First-principles data

HSE predicts that Ti2FePtSb2 (I-42d) has a cell volume per atom of 18.0 A^3/atom.
SevenNet-0+D3(BJ) (machine-learned potential) predicts that a Ba-for-Y substitution (BaY) (site 1 of 2) in C-type Y₂O₃ (1 in every 16 substituted) has a ΔE_sub of 4.23 eV.
LDA predicts that a (100) film of SrCo2Ga2 (about 10 Å thick, with Sn for the outermost Ga) has a magnetization M of 0.10 μ_B/atom.
GGA-PBEsol predicts that a neutral Ga antisite on the Zr site (GaZr) (15-fold site) in Zr₃GaO (Cmcm) (30-atom simulation cell) has a DOS near E_F (about ±0.4 eV) of 0.581 states/eV per atom.
PBEsol+D3(BJ) gives Sn₂Si₃GeSe₁₂ (P1) an electron band mass of 0.44 mₑ.
MACE-MPA-0 (machine-learned potential) predicts that a neutral Sn antisite on the Te site (SnTe) (next to 1 Ca, 3 Pb and 2 Sn) in CaPb₂SnTe₄ (P2/m) (32-atom supercell, referenced to the pure elements) has an E_f of 1.73 eV.
LDA predicts that a (110)-oriented surface of SnTe₃ (P4/mmm) (t_film = 12.6 Å) has a surface formation energy of 0.25 J/m2.
GGA-PBEsol gives a (010)-oriented surface of CsSnF₂Br (Cm) (t_film = 10.7 Å) an average distance from each atom to its closest neighbor of 2.358 Å, a film thickness (nucleus to nucleus) of 9.713 Å and a minimum distance between any two atoms of 2.008 Å.
r²SCAN gives a (110)-oriented surface of LaCoPdP₂ (P4/nmm) (t_film = 8.2 Å) a vacuum work function of 3.95 eV.
HSE gives PdPtNi₄B₂ (Amm2) (remark: doubtful: it relaxed to a cell whose proportions differ from the given one's by over 8%) a heat of formation of -0.22 eV atom⁻¹.
HISS predicts that the (100) surface of TiRh2Al (I4/mmm) (6.2 Å film) has a vacuum work function of 4.44 eV.
HSE gives a (110)-oriented surface of SrLa₂Ag (P4mm) (t_film = 10.6 Å) a theoretical bandgap of 0.00 eV.